[r2SCAN] amorphous In-Ga oxide (In:Ga = 1:5), Ga atom (bonded to 4 O at 1.83 to 1.88 Å) (the higher in coupling of 2 such), defect-free, quenched sample 5 (remark: such values missed their lab check; a learned potential made the glass): quadrupole coupling C_Q of ⁷¹Ga = -11.0 MHz, field-gradient asymmetry η = 0.72
[r2SCAN] In-Ga-Zn oxide (amorphous, 1:4:1 metal atomic ratio), Ga atom (bonded to 4 O at 1.84 to 1.94 Å), defect-free, quenched sample 8 (remark: such values missed their lab check; a learned potential made the glass): quadrupole coupling C_Q of ⁷¹Ga = -12.9 MHz, field-gradient asymmetry η = 0.75
[HSE06 on r2SCAN geometries] amorphous Ga-Zn oxide (Ga:Zn = 1:1), Ga atom (bonded to 4 O at 1.80 to 1.84 Å), defect-free, quenched sample 8 (remark: such values missed their lab check; a learned potential made the glass): quadrupole coupling C_Q of ⁷¹Ga = -8.1 MHz
[HSE06 on r2SCAN geometries] a-Ga-Zn-O (cation ratio Ga:Zn = 5:1), Ga atom (bonded to 4 O; 2.56 Å from the defect) at an O vacancy (charge +2; the missing O was bonded to 2 Ga and 1 Zn; nearest metals Zn at 2.1 Å, Ga at 2.4 Å, Ga at 2.6 Å, Ga at 2.9 Å and Ga at 3.2 Å) (remark: such values missed their lab check; a learned potential made the glass): quadrupole coupling C_Q of ⁷¹Ga = 25.8 MHz
[r2SCAN] amorphous Ga-Zn oxide (Ga:Zn = 2:1), Ga atom (bonded to 4 O; 3.96 Å from the defect) at an O vacancy (charge +2; the missing O was bonded to 2 Ga and 1 Zn; nearest metals Ga at 2.3 Å, Zn at 2.3 Å, Ga at 2.4 Å, Ga at 3.1 Å and Ga at 3.4 Å) (remark: such values missed their lab check; a learned potential made the glass): quadrupole coupling C_Q of ⁷¹Ga = -11.5 MHz, field-gradient asymmetry η = 0.71